First-principles data

* monoclinic AlGa$_2$InO$_6$ [#15], $\mathrm{Mg_{i}}$ center: a hydrogen-like model (on r²SCAN's band mass) (remark: a hydrogen-like estimate) donor ionization energy 0.04 eV, energy separation between the deepest defect level and the nearest band edge 0.15 eV
* MgHg2S3 [Imm2], interstitial Li: a hydrogen-like model (on r²SCAN+rVV10's band mass) (remark: a hydrogen-like estimate) donor ionization energy 0.01 eV, energy separation between the deepest defect level and the nearest band edge 0.01 eV